## InGaAl2P3As (space group Pmm2)
GW (G0W0 from PBE) results
theoretical band gap E_g: 2.01 eV